First-principles data

HSE06 run on Ga dangling bond (backed by three N) with added H near the interface of Al2O3 on Al0.25Ga0.75N(0001), 0.8 Å deep in Al₀.₂₅Ga₀.₇₅N, interface 1, Ga-face (0001) Al₀.₂₅Ga₀.₇₅N/Al₂O₃ (remark: one site in one model; shallow levels aren't counted; a lower structure may be missing; the passivant doesn't stay bonded at the defect; the defect moves or rebonds away from this site) finished: q(E_F = E_VBM), Al₀.₂₅Ga₀.₇₅N = 2 e, equilibrium charge state with E_F at the conduction band edge of Al₀.₂₅Ga₀.₇₅N = 0.00 e
r2SCAN run on N vacancy near the interface of a Si₃N₄ layer on the polar faces of Al₀.₂₅Ga₀.₇₅N, 1.2 Å into the amorphous Si3N4 from interface 1, the metal face, (0001), of Al0.25Ga0.75N against Si3N4, at a site bonded to 1 Ga + 2 Si (remark: one site in one model; shallow levels aren't counted) finished: q(E_F = E_VBM), Al₀.₂₅Ga₀.₇₅N = 3 e, equilibrium charge state with E_F at the conduction band edge of Al₀.₂₅Ga₀.₇₅N = -1 e